{"formula": "gas-phase reaction e + SiOCl(OH) → SiO(OH) + Cl⁺ + 2e", "xc": "r2SCAN-D4//ωB97X-D3(BJ)", "remark": "not checked against measurements", "thermochemical threshold E_th(0 K) [eV]": 17.44}
{"formula": "gas-phase dissociative ionization e⁻ + Nb(NtBu)Br3 → Nb(NtBu)Br2⁺ + Br + 2 e⁻", "xc": "B2GP-PLYP-D3(BJ)//ωB97X-D3(BJ)", "remark": "not checked against measurements", "thermochemical threshold E_th(0 K) [eV]": 11.40}
{"formula": "gas-phase DEA reaction e⁻ + CrS → Cr⁻ + S", "xc": "ωB97M-V//ωB97X-D3(BJ)", "remark": "not checked against measurements; spin-contaminated", "thermochemical threshold E_th(0 K) [eV]": 2.54}
{"formula": "gas-phase dissociative ionization e⁻ + ZrPhCl3 → ZrCl3⁺ + Ph + 2 e⁻", "xc": "r2SCAN-D4//ωB97X-D3(BJ)", "remark": "not checked against measurements", "thermochemical threshold E_th(0 K) [eV]": 11.03}
{"formula": "gas-phase dissociative ionization e⁻ + GaH2(OMe) → GaH2 + OCH3⁺ (rearranged) + 2 e⁻", "xc": "B2GP-PLYP-D3(BJ)//ωB97X-D3(BJ)", "remark": "not checked against measurements", "thermochemical threshold E_th(0 K) [eV]": 11.25}
{"formula": "the gas-phase ion-pair formation e⁻ + SeOF2 → SeOF⁺ + F⁻ + e⁻", "xc": "CCSD(T)//ωB97X-D3(BJ)", "remark": "not checked against measurements", "thermochemical threshold E_th(0 K) [eV]": 10.16}
{"formula": "gas-phase dissociative electron attachment e⁻ + SiMe2(OiPr) → SiMe2 + OiPr⁻", "xc": "PBE0-D3(BJ)//ωB97X-D3(BJ)", "remark": "not checked against measurements", "thermochemical threshold E_th(0 K) [eV]": 2.20}
{"formula": "dissociative electron ionisation of isolated Cd(OH) (products: Cd⁺, OH, 2 e⁻)", "xc": "CCSD(T)//ωB97X-D3(BJ)", "remark": "not checked against measurements", "thermochemical threshold E_th(0 K) [eV]": 10.27}
{"formula": "the gas-phase dissociative ionization e⁻ + InMeF2 → InF2⁺ + CH3 + 2 e⁻", "xc": "CCSD(T)//ωB97X-D3(BJ)", "remark": "not checked against measurements", "thermochemical threshold E_th(0 K) [eV]": 11.76}
{"formula": "gas-phase reaction e + Ta(SiH3)Cl4 → Ta(SiH3)Cl3 + Cl⁺ + 2e", "xc": "ωB97M-V//ωB97X-D3(BJ)", "remark": "not checked against measurements", "thermochemical threshold E_th(0 K) [eV]": 16.78}
{"formula": "gas-phase reaction e + TiCl4(PH3) → TiCl3(PH3) + Cl⁺ + 2e", "xc": "r2SCAN-D4//ωB97X-D3(BJ)", "remark": "not checked against measurements", "thermochemical threshold E_th(0 K) [eV]": 16.68}
{"formula": "dissociative ionization of gas-phase GeCl(NH2) by electron impact to give Ge(NH2)⁺ + Cl + 2e⁻", "xc": "B2GP-PLYP-D3(BJ)//ωB97X-D3(BJ)", "remark": "not checked against measurements", "thermochemical threshold E_th(0 K) [eV]": 10.96}